First-principles data

O vacancy with added F near the interface of HfO2/SiO2 on Si0.75Ge0.25(001) strained to Si, 0.1 Å into the amorphous SiO2 from interface 1, the upper (001) face of Si0.75Ge0.25 against SiO2 by r2SCAN (remark: one site in one model; not checked against measurements) => binding energy (positive if bound) relative to interstitial F 6.5 Å into the Si0.75Ge0.25 (Fermi level at the VBM of Si0.75Ge0.25) 1.39 eV, binding energy (positive if bound) relative to interstitial F 6.5 Å into the Si0.75Ge0.25 (Fermi level at mid-gap of Si0.75Ge0.25) 1.40 eV, binding energy (positive if bound) relative to interstitial F 6.5 Å into the Si0.75Ge0.25 (Fermi level at the CBM of Si0.75Ge0.25) 1.62 eV